Computed values

Formula	Method	Inverse range of the screening [Å⁻¹]
BIBO (bismuth triborate)	a fit to the RPA's screening (on r2SCAN's bands)	1.36